Task: estimate the vdW-DF result for RuK2Br6(110) surface in C2/m (film thickness 11.7 Å) (remark: doubtful: it includes the strain energy of another functional's geometry).
Answer: γ_surf 0.2 J m-2

Q: What does r²SCAN+D3(BJ) give for the (100) surface of BaAuIn3 in I4mm (9.5 Å film)?
A: The γ_surf is 0.9 J m-2.

Task: estimate the EAM (force field) result for WTa8(100) surface in I4/mmm (film thickness 14.7 Å).
Answer: γ_surf 2.4 J m-2

Task: estimate the EAM (force field) result for NiPt2W(100) surface in I4/mmm (film thickness 7.6 Å).
Answer: γ_surf 2.3 J m-2